DFT results

Formula	Space group	System	Method	Remark	Result
Y3NiAl3	P-1	Au substituting for Ni, 1 in 4	DFT (PBEsol)	-	substitution energy E_sub -0.53 eV
Ir3Ni	P-6m2	neutral Ni antisite on the Ir site (next to 9 Ir and 3 Ni), supercell size: 36 atoms	r2SCAN+SOC	-	density of states within about 0.4 eV of the Fermi energy 1.321 states/eV per atom
SrPdTe	P-6m2	-	DFT (PBEsol)	-	bulk modulus B 60 GPa
Ni6In2C(111) surface	Fm-3m	thickness t = 17.3 Å	DFT-LDA	-	WF 5.06 eV
HfTaS2Se2	P3m1	neutral missing Se atom (next to 3 Hf), supercell size: 24 atoms	HSE06+D3(BJ)	-	density of states within about 0.4 eV of the Fermi energy 0.365 states/eV per atom
ordered Hf0.5Zr0.5As0.5P0.5	P-3m1	Ti dopant on a Hf site, 1 out of 8	r2SCAN+SOC	doubtful: it includes the strain energy of another functional's geometry	substitution energy E_sub 0.34 eV
Ga2Al4N5As	Cm	neutral N vacancy (site 3 of 5), 24-atom cell	DFT (r2SCAN)	-	mean outward displacement of first-shell atoms from the defect site -0.081 Å; maximum host-atom displacement Δr_max 0.429 Å
NaGeF2Br	P21/m	-	DFT (r2SCAN)	-	E_f -2.06 eV per atom
V2CoPd	P4/mmm	(110) surface, 7.4 Å film	DFT (PBEsol)	-	surface energy σ 2.60 J/m²
Ag3NbSe2Te2	Cmm2	Pb dopant on an Ag site (site 2 of 2), 1 out of 12	revPBE0	-	calculated largest energy gap near the Fermi level 1.385 eV; total spin moment ms of the cell 1 μ_B; highest spin magnetic moment among all atomic sites 0.317 μ_B
Ni2Al9	P21/c	neutral missing Ni atom, supercell size: 44 atoms	DFT (PBEsol)	-	density of states within about 0.4 eV of the Fermi energy 0.340 states/eV per atom
ordered Sn0.4Si0.6	Cm	neutral missing Si atom (site 2 of 6), silicon-rich, 30 atoms/cell	hybrid DFT (HSE06)	doubtful: it includes the strain energy of another functional's geometry	formation energy E_f 1.72 eV
Ag11AuSn4	Pm	dopants on mutually distant sites	DFT (r2SCAN)	-	pairwise interaction energy ΔE_int (positive = repulsive) 0.033 eV
monoclinic GaTe	C2/m	sheet, 2 layers	PBE0@PBE	-	electron affinity (EA) 3.00 eV
TiTa2VSi8	C2	neutral H interstitial defect, supercell size: 36 atoms	MS0	-	density of states within about 0.4 eV of the Fermi energy 0.400 states/eV per atom
Ni5AuCu2In4	P3m1	Co substituting for Cu (next to 3 Au, 5 In and 6 Ni), 1 in 6	r2SCAN+rVV10	doubtful	total spin moment ms of the cell 2.482 μ_B
Ti4CO5(100) surface	C2/m	thickness t = 6.1 Å	DFT (PBEsol)	-	WF 3.28 eV
KIrF6(11-20) surface	R-3m	thickness t = 15.2 Å	DFT (r2SCAN)	-	magnetization M 0.25 μB/atom
ZrTa2MoS8	Pmm2	-	HISS	-	highest spin magnetic moment among all atomic sites 0.379 μ_B
Ni4Au2Si7	C2/m	(001) surface, 7.5 Å film	DFT (PBEsol)	-	surface energy σ 2.02 J/m²
PdCo3SiGe3	Cm	(010) surface, 5.4 Å film	HSE12s	-	calculated band gap Eg 0.00 eV
Ir3Co4Pt	P4mm	-	DFT (PBEsol)	-	V/N 12.4 Å³/atom
MgHf2Ni2(100) surface	P4/mbm	thickness t = 7.2 Å	rMS-RPBEl	-	WF 3.82 eV
Pb2Bi2S3Po2	P-3m1	neutral He interstitial defect, relative to the pure elements, supercell of 36 atoms	DFT (r2SCAN)	doubtful: it includes the strain energy of another functional's geometry	formation energy E_f 0.37 eV
Ti3Cu2Al	P4/mmm	neutral Al vacancy, 24-atom cell, from the pure elements	hybrid DFT (HSE06)	doubtful: it includes the strain energy of another functional's geometry	formation energy E_f 3.67 eV
AuAg6Zn2	-	(110) film, about 11 Å thick (on the ordered crystal's own axes), with Pd for the outermost Ag	hybrid DFT (HSE06)	doubtful: the cells may differ in a second way, such as a distortion that only some of them made, so their differences needn't come from the stated change	WF 4.57 eV
Pd2In3(11-20) surface	P-3m1	thickness t = 9.1 Å	hybrid DFT (HSE06)	-	density of states within about 0.2 eV of the Fermi energy 0.302 states/eV per atom
MgCd2Zn3Te6	Pmm2	neutral Zn vacancy (site 2 of 3), 24-atom cell, from the pure elements	AM05	doubtful: it includes the strain energy of another functional's geometry	formation energy E_f 2.39 eV
Mg2Al2S2Se3	-	neutral Al antisite on the Mg site in a sheet, supercell size: 36 atoms	DFT-LDA	-	WF 3.28 eV
Ti4MoC4N	R-3m	-	BLYP	-	density of states within about 0.4 eV of the Fermi energy 0.353 states/eV per atom
CoAu5	-	(101) film, thickness ≈ 11 Å, indexed as {331} in the underlying cubic cell, Ni substituted for the outermost Au	HSE12	doubtful	WF 4.44 eV
NiAg11Sn4	Pmm2	Bi dopant on a Sn site (site 1 of 4), 1 out of 8	r2SCAN+SOC	doubtful: it includes the strain energy of another functional's geometry	substitution energy E_sub 0.35 eV